Calculated properties

α-cristobalite SiO2(101) with 4.9 OCH3 per nm² and adsorbed HCl, adsorbed as the whole molecule, 0.61 per square nanometre
functional: ωB97M-V//r2SCAN+rVV10
remark: not checked against measurements
ΔE_ads (negative means binding): -0.32 eV

atomic O adsorbed on fluorinated monoclinic ZrO2(-111), with 18.0 F per nm², coverage of 0.75 × 10¹⁴ cm⁻²
functional: r2SCAN+rVV10
remark: not checked against measurements; the surface is metastable, as it has a lower form; a bond of the surface opens
ΔE_ads (negative means binding): -1.73 eV
binding energy relative to ½ O2 (negative = more stable than ½ O2): 1.10 eV

adsorbed CF2 on hydroxylated alpha-Al2O3(0001), 15.3 bridging OH/nm², adsorbed as the whole molecule, 0.73 per square nanometre
functional: r2SCAN+rVV10
remark: not checked against measurements
ΔE_ads (negative means binding): -0.69 eV

Al(CH3CH(CH2)CH3)2(CH2CHCH2) adsorbed on Al/Ni-terminated NiAl(110)
functional: RPBE//rev-vdW-DF2
remark: the same calculation in rev-vdW-DF2 missed its lab check; some starts fell apart, so it may be short-lived
binding energy to the surface (negative if bound): 0.26 eV
formation energy, ΔE_form, using solid Al, CH4 gas and H2 gas as references: 10.40 eV

dicobalt hexacarbonyl tert-butylacetylene adsorbed on bare Si(100), with buckled dimers (p(2×2)), adsorbed as the whole molecule, 0.42 per square nanometre
functional: r2SCAN+rVV10
remark: this method missed its lab check; partly dissociated, with a bond stretched by over 18%
ΔE_ads (negative means binding): -2.45 eV

CH4 on the chlorinated monoclinic HfO2 (-111) surface (Cl: 2.3 terminal, 6.9 bridging per nm²), adsorbed as the whole molecule, 0.76 per square nanometre
functional: r2SCAN+rVV10
remark: not checked against measurements
ΔE_ads (negative means binding): -0.15 eV

MoOCl2 adsorbed on Mo(111)
functional: optB88-vdW//rev-vdW-DF2
remark: the same calculation in rev-vdW-DF2 missed its lab check
binding energy to the surface (negative if bound): -6.46 eV
formation energy relative to Mo(s), HCl(g), H2O(g) and H2(g): -5.69 eV

H2 adsorbed on Ru(0001) precovered with 3.9 C2H5 per nm², 1.02 nm² cell
functional: RPBE//rev-vdW-DF2
remark: the same calculation in rev-vdW-DF2 missed its lab check on clean surfaces; an adsorbed state may be short-lived
binding energy to the surface (negative if bound): -0.21 eV

TaBr5 adsorbed on the (10-12) facet of TaSi2 with Si as the terminating layer
functional: optB88-vdW//rev-vdW-DF2
remark: the same calculation in rev-vdW-DF2 missed its lab check; some starts fell apart, so it may be short-lived
binding energy to the surface (negative if bound): -1.99 eV
formation energy, ΔE_form, using solid Ta, HBr gas and H2 gas as references: -6.27 eV

MeOH adsorbed on bare wurtzite ZnO(10-10), adsorbed as the whole molecule, 0.75 per square nanometre
functional: r2SCAN+rVV10
ΔE_ads (negative means binding): -1.44 eV

TiCl4 adsorbed on chlorinated rutile TiO2(110) with 2.6 terminal and 2.6 bridging Cl per nm², adsorbed as the whole molecule, 0.87 per square nanometre
functional: rev-vdW-DF2//r2SCAN+rVV10
remark: not checked against measurements; depends on the slab's thickness
ΔE_ads (negative means binding): -0.46 eV

WF6 adsorbed on the clean, buckled-dimer Ge(100)-p(2×2) surface, adsorbed as the whole molecule, 0.78 per square nanometre
functional: RPBE-D3//r2SCAN+rVV10
remark: the same calculation in r2SCAN+rVV10 missed its lab check; partly dissociated, with a bond stretched by over 18%
ΔE_ads (negative means binding): -0.16 eV

AlEt3 adsorbed on hydroxylated rutile SnO2(110), with 4.7 terminal OH and 4.7 bridging OH per nm², adsorbed as the whole molecule, 0.78 per square nanometre
functional: RPBE-D3//r2SCAN+rVV10
remark: not checked against measurements; the gap nearly closes, so it's sensitive to the cell and method; depends on the slab's thickness; counts from the monomer, though the vapour can be largely dimers; at best metastable, as a reacted form is lower in r2SCAN+rVV10
ΔE_ads (negative means binding): -1.25 eV

HCOOH on the bare iridium (111) surface, adsorbed as the whole molecule, 0.98 per square nanometre
functional: r2SCAN+rVV10
remark: this method missed its lab check
ΔE_ads (negative means binding): -0.89 eV

ZrCl4 precursor or reactant on an unpassivated β-Si3N4(0001) surface, adsorbed as the whole molecule, 0.67 per square nanometre
functional: r2SCAN+rVV10
remark: not checked against measurements; the surface is metastable, as it has a lower form
ΔE_ads (negative means binding): -5.88 eV

CF3 adsorbed on bare Co(0001), coverage 1.19 per nm², intact
functional: r2SCAN+rVV10
remark: this method missed its lab check
ΔE_ads (negative means binding): -1.91 eV

Ti(OiPr)4 adsorbed on TiN(111), with a full layer of NH in the places of the next N, adsorbed as the whole molecule, 0.68 per square nanometre
functional: r2SCAN+rVV10
remark: not checked against measurements; an idealized termination
ΔE_ads (negative means binding): -1.11 eV

TiI3(ads) on Ti5Si3(0001) with Si/Ti termination
functional: RPBE//rev-vdW-DF2
remark: the same calculation in rev-vdW-DF2 missed its lab check; its magnetic state may differ from rev-vdW-DF2's
binding energy to the surface (negative if bound): -3.40 eV
formation energy, ΔE_form, using solid Ti, HI gas and H2 gas as references: -6.00 eV

NH3 precursor or reactant on an unpassivated α-MoO3(010) surface, adsorbed as the whole molecule, 0.77 per square nanometre
functional: r2SCAN+rVV10
ΔE_ads (negative means binding): -0.38 eV

NHNH adsorbed on Pt(111)
functional: RPBE//rev-vdW-DF2
remark: the same calculation in rev-vdW-DF2 missed its lab check
binding energy to the surface (negative if bound): -0.63 eV
reaction energy of formation from gaseous NH3 and gaseous H2: 2.62 eV